Computed values

Calculations on an H atom (neighbours Zn at 1.83 Å (which has 4 O), In at 1.90 Å (5 O); nearest O at 2.44 and 2.60 Å) at interstitial H (charge -1; as H on metal; nearest metals Zn at 1.8 Å, In at 1.9 Å, Zn at 2.7 Å, Ga at 2.7 Å and In at 2.8 Å) in reduced-density amorphous InGaZnO4 (ρ = 5.24 g cm⁻³) with LAK on r2SCAN geometries (remark: such values missed their lab check, which had only other elements; a learned potential made the glass; usually not the lowest form at this charge; includes a lasting rearrangement of the glass; the sign means little, as η is near 1) yield a ²H quadrupole coupling constant C_Q of -0.029 MHz and a quadrupole asymmetry parameter η of 0.97.